First-principles data

- CaF2-type NiSi2, -0.8% uniaxial strain along [001]: DFT (LDA) lowest Γ-point phonon frequency excluding acoustic modes (imaginary reported as negative) 312.2 cm^-1
- Si2N2O (space group Cmc21), +2.4% biaxial strain in the (010) plane: DFT-PBEsol lowest Γ-point phonon frequency excluding acoustic modes (imaginary reported as negative) 176.3 cm^-1, mean high-frequency relative permittivity 3.402, directionally averaged long-wavelength refractive index 1.845 [expt.: unstrained Si2N2O (sinoite, Cmc21): refractive index 1.85 (at 589 nm, greatest principal value)]
- L12 PtFe3 (space group Pm-3m): EAM (force field) lowest Γ-point phonon frequency excluding acoustic modes (imaginary reported as negative) 144.6 cm^-1
- WMo (space group Cmmm): EAM (force field) lowest Γ-point phonon frequency excluding acoustic modes (imaginary reported as negative) 150.4 cm^-1
- Ti2WHfO8 (space group Pmm2): DFT-PBEsol lowest Γ-point phonon frequency excluding acoustic modes (imaginary reported as negative) 29.05 cm^-1
- CdMgTe2 (space group P4/mmm), -1.5% uniaxial strain along [001]: DFT (LDA) lowest Γ-point phonon frequency excluding acoustic modes (imaginary reported as negative) 23.44 cm^-1
- SnSiO4 (space group Cmmm), -1% biaxial strain in the (001) plane: DFT (r2SCAN) lowest Γ-point phonon frequency excluding acoustic modes (imaginary reported as negative) 143.7 cm^-1, mean high-frequency relative permittivity 3.718
- NbTaCu6Se8 (space group P-42m): PET-OMAD-S (machine-learned potential) lowest Γ-point phonon frequency excluding acoustic modes (imaginary reported as negative) 36.13 cm^-1
- GeSe, 2D slab, -1% biaxial strain in its plane: DFT-PBE lowest Γ-point phonon frequency excluding acoustic modes (imaginary reported as negative) 74.66 cm^-1
- Pb3S2Se (space group P-3m1): DFT (LDA) lowest Γ-point phonon frequency excluding acoustic modes (imaginary reported as negative) 52.72 cm^-1
- Al2GaBN4 (space group P3m1): DFT-PBEsol lowest Γ-point phonon frequency excluding acoustic modes (imaginary reported as negative) 132.3 cm^-1
- PbSi2C3 (space group P3m1), at 6 GPa: DFT-PBEsol lowest Γ-point phonon frequency excluding acoustic modes (imaginary reported as negative) 101.0 cm^-1
- SnZrBa2O6 (space group Fm-3m): SevenNet-l3i5 (machine-learned potential) lowest Γ-point phonon frequency excluding acoustic modes (imaginary reported as negative) 60.33 cm^-1
- SnSiGe2 (space group R3m): DFT-PBE lowest Γ-point phonon frequency excluding acoustic modes (imaginary reported as negative) 56.78 cm^-1
- GaIn3N3Sb (space group Pmm2): MACE-MPA-0 (machine-learned potential) lowest Γ-point phonon frequency excluding acoustic modes (imaginary reported as negative) 53.22 cm^-1
- MoW2VSi8 (space group P4/mmm): PET-OMat-S (machine-learned potential) lowest Γ-point phonon frequency excluding acoustic modes (imaginary reported as negative) 84.99 cm^-1